Relaxed structures from a DFT study of these cases:
- a 2-atom Fe cluster on bare TaC(100)
- a single Fe adatom on bare TaC(100)
- a 3-atom Fe cluster on bare TaC(100)
- a 4-atom Fe cluster on bare TaC(100)
- a 5-atom Fe cluster on bare TaC(100)
- a 6-atom Fe cluster on bare TaC(100)

They can include metastable forms and reference structures, such as a clean host or a free molecule. Learned potentials proposed many of the starting structures, and made any amorphous part.

A slab (C52Fe4Ta52, net moment 12.2 μB), relaxed in r2SCAN+rVV10 with the first 52 atoms held:
108
Lattice="11.3545 0 0 0 11.3545 0 0 0 25.2" pbc="T T F"
C 0 0 2
Ta 2.184 0.437 2
C 4.367 0.873 2
Ta 6.551 1.31 2
C 8.734 1.747 2
Ta 10.918 2.184 2
C 1.747 2.62 2
Ta 3.93 3.057 2
C 6.114 3.494 2
Ta 8.298 3.93 2
C 10.481 4.367 2
Ta 1.31 4.804 2
C 3.494 5.24 2
Ta 5.677 5.677 2
C 7.861 6.114 2
Ta 10.044 6.551 2
C 0.873 6.987 2
Ta 3.057 7.424 2
C 5.24 7.861 2
Ta 7.424 8.298 2
C 9.608 8.734 2
Ta 0.437 9.171 2
C 2.62 9.608 2
Ta 4.804 10.044 2
C 6.987 10.481 2
Ta 9.171 10.918 2
Ta 0 0 4.227
C 2.184 0.437 4.227
Ta 4.367 0.873 4.227
C 6.551 1.31 4.227
Ta 8.734 1.747 4.227
C 10.918 2.184 4.227
Ta 1.747 2.62 4.227
C 3.93 3.057 4.227
Ta 6.114 3.494 4.227
C 8.298 3.93 4.227
Ta 10.481 4.367 4.227
C 1.31 4.804 4.227
Ta 3.494 5.24 4.227
C 5.677 5.677 4.227
Ta 7.861 6.114 4.227
C 10.044 6.551 4.227
Ta 0.873 6.987 4.227
C 3.057 7.424 4.227
Ta 5.24 7.861 4.227
C 7.424 8.298 4.227
Ta 9.608 8.734 4.227
C 0.437 9.171 4.227
Ta 2.62 9.608 4.227
C 4.804 10.044 4.227
Ta 6.987 10.481 4.227
C 9.171 10.918 4.227
Ta 2.176 0.432 6.396
Ta 6.555 1.302 6.396
Ta 10.921 2.174 6.394
Ta 3.93 3.057 6.399
Ta 8.295 3.94 6.394
Ta 1.305 4.812 6.396
Ta 5.685 5.683 6.396
Ta 3.048 7.421 6.395
C 9.608 8.734 6.406
Ta 4.814 10.047 6.395
C 0.006 0.003 6.492
C 4.368 0.875 6.471
C 8.734 1.752 6.49
C 1.748 2.619 6.471
C 6.113 3.495 6.471
C 10.481 4.362 6.49
C 3.492 5.239 6.471
C 7.855 6.111 6.492
Ta 10.04 6.56 6.463
C 0.877 6.982 6.492
C 5.236 7.861 6.491
Ta 7.434 8.302 6.465
Ta 0.427 9.166 6.463
C 2.625 9.607 6.491
C 6.984 10.487 6.492
Ta 9.175 10.908 6.463
Ta 4.357 0.886 8.543
Ta 1.76 2.63 8.543
Ta 6.101 3.484 8.543
Ta 3.504 5.227 8.543
Ta 9.609 8.735 8.548
Ta 0.035 0.049 8.623
Ta 8.719 1.79 8.562
Ta 10.496 4.323 8.562
Ta 7.826 6.065 8.624
Ta 0.923 6.953 8.623
Ta 5.197 7.846 8.562
Ta 2.663 9.623 8.562
Ta 6.938 10.516 8.624
C 2.194 0.439 8.735
C 6.548 1.321 8.734
C 10.921 2.183 8.741
C 3.93 3.057 8.717
C 8.294 3.93 8.741
C 1.313 4.793 8.734
C 5.666 5.675 8.735
C 10.046 6.521 8.662
C 3.057 7.42 8.741
C 7.394 8.296 8.671
C 0.467 9.173 8.672
C 4.804 10.048 8.741
C 9.169 10.948 8.662
Fe 9.94 7.031 10.516
Fe 7.939 8.404 10.522
Fe 11.273 9.062 10.523
Fe 9.267 10.435 10.517

A slab (C52Fe4Ta52, net moment 12.3 μB), relaxed in r2SCAN+rVV10 with the first 52 atoms held:
108
Lattice="11.3545 0 0 0 11.3545 0 0 0 25.2" pbc="T T F"
C 0 0 2
Ta 2.184 0.437 2
C 4.367 0.873 2
Ta 6.551 1.31 2
C 8.734 1.747 2
Ta 10.918 2.184 2
C 1.747 2.62 2
Ta 3.93 3.057 2
C 6.114 3.494 2
Ta 8.298 3.93 2
C 10.481 4.367 2
Ta 1.31 4.804 2
C 3.494 5.24 2
Ta 5.677 5.677 2
C 7.861 6.114 2
Ta 10.044 6.551 2
C 0.873 6.987 2
Ta 3.057 7.424 2
C 5.24 7.861 2
Ta 7.424 8.298 2
C 9.608 8.734 2
Ta 0.437 9.171 2
C 2.62 9.608 2
Ta 4.804 10.044 2
C 6.987 10.481 2
Ta 9.171 10.918 2
Ta 0 0 4.227
C 2.184 0.437 4.227
Ta 4.367 0.873 4.227
C 6.551 1.31 4.227
Ta 8.734 1.747 4.227
C 10.918 2.184 4.227
Ta 1.747 2.62 4.227
C 3.93 3.057 4.227
Ta 6.114 3.494 4.227
C 8.298 3.93 4.227
Ta 10.481 4.367 4.227
C 1.31 4.804 4.227
Ta 3.494 5.24 4.227
C 5.677 5.677 4.227
Ta 7.861 6.114 4.227
C 10.044 6.551 4.227
Ta 0.873 6.987 4.227
C 3.057 7.424 4.227
Ta 5.24 7.861 4.227
C 7.424 8.298 4.227
Ta 9.608 8.734 4.227
C 0.437 9.171 4.227
Ta 2.62 9.608 4.227
C 4.804 10.044 4.227
Ta 6.987 10.481 4.227
C 9.171 10.918 4.227
Ta 6.543 1.304 6.398
Ta 10.922 2.175 6.397
Ta 3.933 3.047 6.395
Ta 8.298 3.93 6.399
Ta 1.307 4.814 6.395
Ta 5.673 5.686 6.397
Ta 10.052 6.557 6.398
Ta 7.414 8.296 6.397
C 2.62 9.608 6.404
Ta 9.181 10.92 6.397
C 11.351 0.005 6.492
Ta 2.187 0.428 6.464
C 4.373 0.875 6.492
C 8.735 1.748 6.473
C 1.747 2.626 6.491
C 6.115 3.492 6.472
C 10.479 4.369 6.472
C 3.494 5.235 6.491
C 7.86 6.113 6.473
C 0.867 6.986 6.492
Ta 3.053 7.432 6.464
C 5.244 7.856 6.492
C 9.604 8.735 6.492
Ta 0.447 9.176 6.46
Ta 4.793 10.039 6.461
C 6.992 10.48 6.492
Ta 8.725 1.761 8.546
Ta 6.126 3.503 8.545
Ta 10.469 4.358 8.545
Ta 7.87 6.1 8.546
Ta 2.62 9.608 8.544
Ta 11.305 0.033 8.624
C 2.182 0.465 8.643
Ta 4.402 0.92 8.623
Ta 1.731 2.664 8.566
Ta 3.509 5.197 8.566
Ta 0.839 6.941 8.623
C 3.058 7.396 8.643
Ta 5.289 7.827 8.624
Ta 9.567 8.719 8.563
Ta 7.028 10.496 8.564
C 6.561 1.312 8.739
C 10.915 2.195 8.734
C 3.934 3.057 8.741
C 8.297 3.93 8.719
C 1.307 4.803 8.741
C 5.68 5.666 8.734
C 10.034 6.549 8.739
C 7.423 8.295 8.744
C 0.408 9.169 8.701
C 4.833 10.046 8.701
C 9.172 10.921 8.744
Fe 2.266 0.041 10.507
Fe 2.975 7.819 10.507
Fe 1.05 9.299 10.547
Fe 4.191 9.917 10.547

A slab (C52Fe4Ta52, net moment 11.6 μB), relaxed in r2SCAN+rVV10 with the first 52 atoms held:
108
Lattice="11.3545 0 0 0 11.3545 0 0 0 25.2" pbc="T T F"
C 0 0 2
Ta 2.184 0.437 2
C 4.367 0.873 2
Ta 6.551 1.31 2
C 8.734 1.747 2
Ta 10.918 2.184 2
C 1.747 2.62 2
Ta 3.93 3.057 2
C 6.114 3.494 2
Ta 8.298 3.93 2
C 10.481 4.367 2
Ta 1.31 4.804 2
C 3.494 5.24 2
Ta 5.677 5.677 2
C 7.861 6.114 2
Ta 10.044 6.551 2
C 0.873 6.987 2
Ta 3.057 7.424 2
C 5.24 7.861 2
Ta 7.424 8.298 2
C 9.608 8.734 2
Ta 0.437 9.171 2
C 2.62 9.608 2
Ta 4.804 10.044 2
C 6.987 10.481 2
Ta 9.171 10.918 2
Ta 0 0 4.227
C 2.184 0.437 4.227
Ta 4.367 0.873 4.227
C 6.551 1.31 4.227
Ta 8.734 1.747 4.227
C 10.918 2.184 4.227
Ta 1.747 2.62 4.227
C 3.93 3.057 4.227
Ta 6.114 3.494 4.227
C 8.298 3.93 4.227
Ta 10.481 4.367 4.227
C 1.31 4.804 4.227
Ta 3.494 5.24 4.227
C 5.677 5.677 4.227
Ta 7.861 6.114 4.227
C 10.044 6.551 4.227
Ta 0.873 6.987 4.227
C 3.057 7.424 4.227
Ta 5.24 7.861 4.227
C 7.424 8.298 4.227
Ta 9.608 8.734 4.227
C 0.437 9.171 4.227
Ta 2.62 9.608 4.227
C 4.804 10.044 4.227
Ta 6.987 10.481 4.227
C 9.171 10.918 4.227
Ta 2.182 0.447 6.39
Ta 6.55 1.31 6.382
Ta 10.919 2.173 6.389
Ta 3.943 3.083 6.415
Ta 8.276 3.95 6.413
Ta 1.316 4.802 6.386
Ta 10.014 6.562 6.41
Ta 3.086 7.414 6.409
Ta 0.431 9.173 6.386
Ta 4.824 10.026 6.413
Ta 9.159 10.891 6.414
C 4.368 0.876 6.474
C 8.734 1.744 6.474
C 1.75 2.624 6.473
C 6.115 3.495 6.494
C 10.479 4.365 6.474
C 3.493 5.246 6.496
Ta 5.693 5.702 6.504
C 7.861 6.112 6.486
C 0.873 6.987 6.473
C 5.24 7.863 6.486
Ta 7.409 8.272 6.503
C 9.608 8.728 6.496
C 2.623 9.61 6.474
C 6.986 10.479 6.495
C 11.351 11.351 6.473
Ta 11.352 0.008 8.544
Ta 4.35 0.871 8.543
Ta 8.752 1.748 8.543
Ta 1.749 2.614 8.544
Ta 10.501 4.355 8.539
Ta 0.874 6.987 8.539
Ta 2.599 9.619 8.539
Ta 6.122 3.441 8.601
Ta 3.445 5.232 8.605
C 5.674 5.676 8.625
C 7.428 8.299 8.625
Ta 9.658 8.744 8.605
Ta 6.979 10.533 8.601
C 2.183 0.444 8.718
C 6.551 1.31 8.742
C 10.918 2.176 8.717
C 3.921 3.053 8.723
C 8.32 3.905 8.71
C 1.306 4.804 8.731
Ta 7.928 6.066 8.693
C 10.072 6.534 8.709
C 3.029 7.441 8.71
Ta 5.172 7.91 8.693
C 0.44 9.171 8.731
C 4.781 10.07 8.71
C 9.18 10.921 8.723
Fe 5.623 5.598 10.478
Fe 7.477 8.379 10.477
Fe 7.59 6.296 11.469
Fe 5.512 7.678 11.467

A slab (C52Fe4Ta52, net moment 12.2 μB), relaxed in r2SCAN+rVV10 with the first 52 atoms held:
108
Lattice="11.3545 0 0 0 11.3545 0 0 0 25.2" pbc="T T F"
C 0 0 2
Ta 2.184 0.437 2
C 4.367 0.873 2
Ta 6.551 1.31 2
C 8.734 1.747 2
Ta 10.918 2.184 2
C 1.747 2.62 2
Ta 3.93 3.057 2
C 6.114 3.494 2
Ta 8.298 3.93 2
C 10.481 4.367 2
Ta 1.31 4.804 2
C 3.494 5.24 2
Ta 5.677 5.677 2
C 7.861 6.114 2
Ta 10.044 6.551 2
C 0.873 6.987 2
Ta 3.057 7.424 2
C 5.24 7.861 2
Ta 7.424 8.298 2
C 9.608 8.734 2
Ta 0.437 9.171 2
C 2.62 9.608 2
Ta 4.804 10.044 2
C 6.987 10.481 2
Ta 9.171 10.918 2
Ta 0 0 4.227
C 2.184 0.437 4.227
Ta 4.367 0.873 4.227
C 6.551 1.31 4.227
Ta 8.734 1.747 4.227
C 10.918 2.184 4.227
Ta 1.747 2.62 4.227
C 3.93 3.057 4.227
Ta 6.114 3.494 4.227
C 8.298 3.93 4.227
Ta 10.481 4.367 4.227
C 1.31 4.804 4.227
Ta 3.494 5.24 4.227
C 5.677 5.677 4.227
Ta 7.861 6.114 4.227
C 10.044 6.551 4.227
Ta 0.873 6.987 4.227
C 3.057 7.424 4.227
Ta 5.24 7.861 4.227
C 7.424 8.298 4.227
Ta 9.608 8.734 4.227
C 0.437 9.171 4.227
Ta 2.62 9.608 4.227
C 4.804 10.044 4.227
Ta 6.987 10.481 4.227
C 9.171 10.918 4.227
Ta 2.192 0.442 6.396
Ta 10.908 2.182 6.395
C 6.114 3.494 6.406
Ta 1.32 4.806 6.395
Ta 10.037 6.544 6.396
Ta 3.062 7.416 6.395
Ta 7.426 8.288 6.394
Ta 0.437 9.171 6.396
Ta 4.801 10.054 6.395
Ta 9.165 10.926 6.395
C 11.353 -0.001 6.471
C 4.361 0.871 6.492
Ta 6.546 1.319 6.463
C 8.738 1.741 6.492
C 1.743 2.621 6.49
Ta 3.941 3.062 6.462
Ta 8.286 3.925 6.462
C 10.485 4.367 6.49
C 3.49 5.246 6.492
Ta 5.681 5.668 6.463
C 7.867 6.117 6.492
C 0.875 6.989 6.471
C 5.24 7.866 6.49
C 9.609 8.733 6.471
C 2.619 9.609 6.471
C 6.987 10.476 6.49
Ta 6.114 3.495 8.548
Ta 0.863 7.001 8.543
Ta 9.62 8.744 8.542
Ta 2.608 9.598 8.542
Ta 0.009 11.341 8.542
Ta 4.332 0.824 8.623
Ta 8.784 1.712 8.623
Ta 1.704 2.604 8.561
Ta 10.523 4.382 8.561
Ta 3.443 5.275 8.623
Ta 7.896 6.163 8.622
Ta 5.224 7.905 8.562
Ta 7.003 10.436 8.562
C 2.173 0.434 8.735
C 6.552 1.28 8.653
C 10.917 2.18 8.741
C 3.9 3.055 8.68
C 8.327 3.932 8.681
C 1.31 4.807 8.741
C 5.675 5.707 8.654
C 10.055 6.553 8.734
C 3.054 7.435 8.732
C 7.428 8.298 8.74
C 0.436 9.171 8.716
C 4.8 10.044 8.74
C 9.174 10.907 8.732
Fe 6.451 1.758 10.51
Fe 4.478 3.169 10.529
Fe 7.746 3.813 10.531
Fe 5.765 5.225 10.511

A slab (C52Fe4Ta52, net moment 9.6 μB), relaxed in RPBE with the first 52 atoms held:
108
Lattice="11.3545 0 0 0 11.3545 0 0 0 25.2" pbc="T T F"
C 0 0 2
Ta 2.184 0.437 2
C 4.367 0.873 2
Ta 6.551 1.31 2
C 8.734 1.747 2
Ta 10.918 2.184 2
C 1.747 2.62 2
Ta 3.93 3.057 2
C 6.114 3.494 2
Ta 8.298 3.93 2
C 10.481 4.367 2
Ta 1.31 4.804 2
C 3.494 5.24 2
Ta 5.677 5.677 2
C 7.861 6.114 2
Ta 10.044 6.551 2
C 0.873 6.987 2
Ta 3.057 7.424 2
C 5.24 7.861 2
Ta 7.424 8.298 2
C 9.608 8.734 2
Ta 0.437 9.171 2
C 2.62 9.608 2
Ta 4.804 10.044 2
C 6.987 10.481 2
Ta 9.171 10.918 2
Ta 0 0 4.227
C 2.184 0.437 4.227
Ta 4.367 0.873 4.227
C 6.551 1.31 4.227
Ta 8.734 1.747 4.227
C 10.918 2.184 4.227
Ta 1.747 2.62 4.227
C 3.93 3.057 4.227
Ta 6.114 3.494 4.227
C 8.298 3.93 4.227
Ta 10.481 4.367 4.227
C 1.31 4.804 4.227
Ta 3.494 5.24 4.227
C 5.677 5.677 4.227
Ta 7.861 6.114 4.227
C 10.044 6.551 4.227
Ta 0.873 6.987 4.227
C 3.057 7.424 4.227
Ta 5.24 7.861 4.227
C 7.424 8.298 4.227
Ta 9.608 8.734 4.227
C 0.437 9.171 4.227
Ta 2.62 9.608 4.227
C 4.804 10.044 4.227
Ta 6.987 10.481 4.227
C 9.171 10.918 4.227
Ta 2.179 0.431 6.428
Ta 6.556 1.306 6.428
Ta 10.919 2.175 6.427
Ta 3.93 3.057 6.428
Ta 8.297 3.939 6.427
Ta 1.304 4.808 6.428
Ta 5.682 5.683 6.428
Ta 3.049 7.423 6.427
C 9.608 8.734 6.444
Ta 4.812 10.045 6.427
C 0.006 0.004 6.52
C 4.369 0.875 6.498
C 8.734 1.752 6.516
C 1.748 2.618 6.498
C 6.113 3.496 6.498
C 10.482 4.362 6.516
C 3.492 5.239 6.498
C 7.854 6.11 6.52
Ta 10.041 6.556 6.499
C 0.878 6.981 6.52
C 5.235 7.86 6.516
Ta 7.429 8.3 6.5
Ta 0.431 9.168 6.499
C 2.626 9.608 6.516
C 6.983 10.487 6.52
Ta 9.174 10.912 6.498
Ta 4.358 0.886 8.598
Ta 8.721 1.788 8.621
Ta 1.759 2.629 8.598
Ta 6.101 3.485 8.598
Ta 10.495 4.326 8.621
Ta 3.502 5.228 8.598
Ta 5.2 7.847 8.62
Ta 9.608 8.734 8.605
Ta 2.661 9.621 8.62
Ta 0.04 0.054 8.671
Ta 7.821 6.06 8.672
C 10.046 6.521 8.727
Ta 0.928 6.948 8.672
C 7.396 8.296 8.742
C 0.465 9.172 8.742
Ta 6.933 10.52 8.672
C 9.169 10.948 8.728
C 2.196 0.44 8.805
C 6.547 1.323 8.805
C 10.922 2.183 8.812
C 3.93 3.057 8.784
C 8.293 3.931 8.812
C 1.314 4.791 8.805
C 5.664 5.674 8.805
C 3.057 7.42 8.812
C 4.804 10.049 8.812
Fe 9.945 7.021 10.561
Fe 7.941 8.404 10.575
Fe 11.273 9.063 10.577
Fe 9.267 10.446 10.561

A slab (C52Fe5Ta52, net moment 14.3 μB), relaxed in r2SCAN+rVV10 with the first 52 atoms held:
109
Lattice="11.3545 0 0 0 11.3545 0 0 0 25.2" pbc="T T F"
C 0 0 2
Ta 2.184 0.437 2
C 4.367 0.873 2
Ta 6.551 1.31 2
C 8.734 1.747 2
Ta 10.918 2.184 2
C 1.747 2.62 2
Ta 3.93 3.057 2
C 6.114 3.494 2
Ta 8.298 3.93 2
C 10.481 4.367 2
Ta 1.31 4.804 2
C 3.494 5.24 2
Ta 5.677 5.677 2
C 7.861 6.114 2
Ta 10.044 6.551 2
C 0.873 6.987 2
Ta 3.057 7.424 2
C 5.24 7.861 2
Ta 7.424 8.298 2
C 9.608 8.734 2
Ta 0.437 9.171 2
C 2.62 9.608 2
Ta 4.804 10.044 2
C 6.987 10.481 2
Ta 9.171 10.918 2
Ta 0 0 4.227
C 2.184 0.437 4.227
Ta 4.367 0.873 4.227
C 6.551 1.31 4.227
Ta 8.734 1.747 4.227
C 10.918 2.184 4.227
Ta 1.747 2.62 4.227
C 3.93 3.057 4.227
Ta 6.114 3.494 4.227
C 8.298 3.93 4.227
Ta 10.481 4.367 4.227
C 1.31 4.804 4.227
Ta 3.494 5.24 4.227
C 5.677 5.677 4.227
Ta 7.861 6.114 4.227
C 10.044 6.551 4.227
Ta 0.873 6.987 4.227
C 3.057 7.424 4.227
Ta 5.24 7.861 4.227
C 7.424 8.298 4.227
Ta 9.608 8.734 4.227
C 0.437 9.171 4.227
Ta 2.62 9.608 4.227
C 4.804 10.044 4.227
Ta 6.987 10.481 4.227
C 9.171 10.918 4.227
C 0.001 0.001 6.406
Ta 6.553 1.305 6.402
Ta 3.924 3.037 6.397
Ta 8.307 3.92 6.394
Ta 1.309 4.795 6.387
Ta 5.678 5.683 6.389
Ta 10.038 6.562 6.394
Ta 3.053 7.44 6.397
Ta 7.423 8.308 6.398
Ta 2.195 0.423 6.47
C 4.372 0.875 6.482
C 8.732 1.752 6.492
Ta 10.925 2.17 6.454
C 1.752 2.626 6.491
C 6.117 3.496 6.472
C 10.482 4.369 6.487
C 3.494 5.24 6.468
C 7.859 6.117 6.471
C 0.87 6.984 6.482
C 5.236 7.86 6.482
C 9.598 8.732 6.495
Ta 0.433 9.188 6.45
C 2.619 9.601 6.463
Ta 4.782 10.063 6.477
C 6.981 10.483 6.508
Ta 9.171 10.923 6.465
Ta 0.003 0.006 8.55
Ta 6.114 3.517 8.541
Ta 3.504 5.246 8.537
Ta 7.853 6.106 8.541
Ta 0.878 6.934 8.549
C 2.189 0.452 8.587
Ta 4.408 0.94 8.635
Ta 8.695 1.789 8.62
Ta 1.771 2.687 8.614
Ta 10.463 4.405 8.555
Ta 5.254 7.817 8.555
Ta 9.58 8.682 8.618
Ta 2.622 9.517 8.635
Ta 6.97 10.475 8.592
C 6.559 1.331 8.729
C 10.927 2.216 8.716
C 3.94 3.071 8.734
C 8.298 3.943 8.733
C 1.311 4.804 8.736
C 5.677 5.677 8.722
C 10.037 6.549 8.742
C 3.05 7.393 8.719
C 7.414 8.291 8.737
C 0.437 9.134 8.721
C 4.808 10.03 8.742
C 9.144 10.914 8.657
Fe 2.002 0.285 10.441
Fe 9.572 10.995 10.513
Fe 11.084 1.519 10.557
Fe 0.356 9.847 10.568
Fe 4.181 10.438 10.562

A slab (C52Fe5Ta52, net moment 15.1 μB), relaxed in r2SCAN+rVV10 with the first 52 atoms held:
109
Lattice="11.3545 0 0 0 11.3545 0 0 0 25.2" pbc="T T F"
C 0 0 2
Ta 2.184 0.437 2
C 4.367 0.873 2
Ta 6.551 1.31 2
C 8.734 1.747 2
Ta 10.918 2.184 2
C 1.747 2.62 2
Ta 3.93 3.057 2
C 6.114 3.494 2
Ta 8.298 3.93 2
C 10.481 4.367 2
Ta 1.31 4.804 2
C 3.494 5.24 2
Ta 5.677 5.677 2
C 7.861 6.114 2
Ta 10.044 6.551 2
C 0.873 6.987 2
Ta 3.057 7.424 2
C 5.24 7.861 2
Ta 7.424 8.298 2
C 9.608 8.734 2
Ta 0.437 9.171 2
C 2.62 9.608 2
Ta 4.804 10.044 2
C 6.987 10.481 2
Ta 9.171 10.918 2
Ta 0 0 4.227
C 2.184 0.437 4.227
Ta 4.367 0.873 4.227
C 6.551 1.31 4.227
Ta 8.734 1.747 4.227
C 10.918 2.184 4.227
Ta 1.747 2.62 4.227
C 3.93 3.057 4.227
Ta 6.114 3.494 4.227
C 8.298 3.93 4.227
Ta 10.481 4.367 4.227
C 1.31 4.804 4.227
Ta 3.494 5.24 4.227
C 5.677 5.677 4.227
Ta 7.861 6.114 4.227
C 10.044 6.551 4.227
Ta 0.873 6.987 4.227
C 3.057 7.424 4.227
Ta 5.24 7.861 4.227
C 7.424 8.298 4.227
Ta 9.608 8.734 4.227
C 0.437 9.171 4.227
Ta 2.62 9.608 4.227
C 4.804 10.044 4.227
Ta 6.987 10.481 4.227
C 9.171 10.918 4.227
Ta 2.19 0.427 6.397
Ta 6.552 1.3 6.394
Ta 10.918 2.183 6.395
Ta 3.93 3.067 6.394
Ta 8.292 3.94 6.398
Ta 1.32 4.81 6.397
Ta 10.035 6.55 6.394
C 5.241 7.861 6.409
Ta 0.447 9.172 6.394
Ta 9.162 10.911 6.397
C 0 0.001 6.472
C 4.367 0.879 6.491
C 8.735 1.746 6.472
C 1.746 2.62 6.472
C 6.114 3.488 6.491
C 10.481 4.366 6.472
C 3.489 5.239 6.489
Ta 5.673 5.686 6.465
C 7.863 6.109 6.489
C 0.869 6.987 6.491
Ta 3.066 7.428 6.465
Ta 7.416 8.292 6.464
C 9.613 8.734 6.491
C 2.619 9.612 6.49
Ta 4.809 10.036 6.464
C 6.992 10.482 6.491
Ta 11.343 0.011 8.543
Ta 8.746 1.758 8.543
Ta 1.736 2.609 8.543
Ta 10.493 4.356 8.543
Ta 5.241 7.861 8.533
Ta 4.355 0.908 8.566
Ta 6.127 3.459 8.565
Ta 3.458 5.189 8.62
Ta 7.912 6.078 8.619
Ta 0.839 6.975 8.565
Ta 9.642 8.747 8.566
Ta 2.569 9.643 8.62
Ta 7.023 10.532 8.621
C 2.179 0.447 8.731
C 6.556 1.313 8.735
C 10.918 2.183 8.713
C 3.926 3.054 8.736
C 8.302 3.92 8.73
C 1.3 4.799 8.731
C 5.678 5.655 8.67
C 10.048 6.546 8.736
C 3.035 7.423 8.67
C 7.447 8.297 8.669
C 0.434 9.175 8.736
C 4.803 10.066 8.67
C 9.181 10.922 8.731
Fe 5.585 6.138 10.549
Fe 3.52 7.518 10.549
Fe 6.963 8.201 10.548
Fe 4.898 9.583 10.549
Fe 5.241 7.859 12.202

A slab (C52Fe5Ta52, net moment 14.2 μB), relaxed in r2SCAN+rVV10 with the first 52 atoms held:
109
Lattice="11.3545 0 0 0 11.3545 0 0 0 25.2" pbc="T T F"
C 0 0 2
Ta 2.184 0.437 2
C 4.367 0.873 2
Ta 6.551 1.31 2
C 8.734 1.747 2
Ta 10.918 2.184 2
C 1.747 2.62 2
Ta 3.93 3.057 2
C 6.114 3.494 2
Ta 8.298 3.93 2
C 10.481 4.367 2
Ta 1.31 4.804 2
C 3.494 5.24 2
Ta 5.677 5.677 2
C 7.861 6.114 2
Ta 10.044 6.551 2
C 0.873 6.987 2
Ta 3.057 7.424 2
C 5.24 7.861 2
Ta 7.424 8.298 2
C 9.608 8.734 2
Ta 0.437 9.171 2
C 2.62 9.608 2
Ta 4.804 10.044 2
C 6.987 10.481 2
Ta 9.171 10.918 2
Ta 0 0 4.227
C 2.184 0.437 4.227
Ta 4.367 0.873 4.227
C 6.551 1.31 4.227
Ta 8.734 1.747 4.227
C 10.918 2.184 4.227
Ta 1.747 2.62 4.227
C 3.93 3.057 4.227
Ta 6.114 3.494 4.227
C 8.298 3.93 4.227
Ta 10.481 4.367 4.227
C 1.31 4.804 4.227
Ta 3.494 5.24 4.227
C 5.677 5.677 4.227
Ta 7.861 6.114 4.227
C 10.044 6.551 4.227
Ta 0.873 6.987 4.227
C 3.057 7.424 4.227
Ta 5.24 7.861 4.227
C 7.424 8.298 4.227
Ta 9.608 8.734 4.227
C 0.437 9.171 4.227
Ta 2.62 9.608 4.227
C 4.804 10.044 4.227
Ta 6.987 10.481 4.227
C 9.171 10.918 4.227
Ta 2.192 0.436 6.393
Ta 10.909 2.173 6.398
Ta 3.942 3.049 6.399
Ta 8.294 3.921 6.396
Ta 1.312 4.804 6.391
Ta 5.678 5.687 6.394
Ta 10.037 6.56 6.397
Ta 3.066 7.433 6.398
Ta 0.426 9.174 6.396
C 6.987 10.481 6.434
C 0.007 0.001 6.495
C 4.365 0.879 6.486
Ta 6.555 1.307 6.463
C 8.74 1.749 6.484
C 1.748 2.622 6.47
C 6.114 3.502 6.496
C 10.482 4.366 6.47
C 3.493 5.242 6.471
C 7.861 6.107 6.492
C 0.873 6.987 6.47
C 5.236 7.86 6.488
Ta 7.421 8.304 6.46
C 9.609 8.729 6.486
C 2.613 9.608 6.493
Ta 4.809 10.049 6.461
Ta 9.167 10.915 6.463
Ta 1.736 2.634 8.542
Ta 10.495 4.378 8.541
Ta 3.482 5.231 8.543
Ta 0.884 6.975 8.541
Ta 0.035 0.014 8.581
Ta 4.314 0.909 8.616
C 6.553 1.329 8.637
Ta 8.772 1.8 8.618
Ta 6.099 3.528 8.582
Ta 7.875 6.073 8.571
Ta 5.205 7.811 8.618
Ta 9.659 8.695 8.616
Ta 2.58 9.593 8.572
Ta 6.988 10.483 8.579
C 9.189 10.92 8.638
C 2.18 0.442 8.738
C 10.928 2.191 8.73
C 3.924 3.067 8.731
C 8.304 3.934 8.737
C 1.311 4.804 8.711
C 5.673 5.676 8.739
C 10.05 6.541 8.731
C 3.048 7.419 8.732
C 7.427 8.277 8.651
C 0.439 9.165 8.738
C 4.782 10.047 8.65
Fe 6.611 1.027 10.512
Fe 7.359 8.676 10.521
Fe 5.172 10.129 10.521
Fe 8.879 10.866 10.513
Fe 7.03 10.557 11.91
